Computed values

With RPBE//rev-vdW-DF2, we obtain for CH2CH2OH adsorbed on Mo(110) precovered with 1.1 PhMe per nm² (1.75 nm² cell) (remark: the same calculation in rev-vdW-DF2 missed its lab check on clean surfaces; the clean surface was searched harder than the layer; the clean surface's cell may differ in width) a change in adsorption energy from the clean surface (positive if weaker) of 0.07 eV.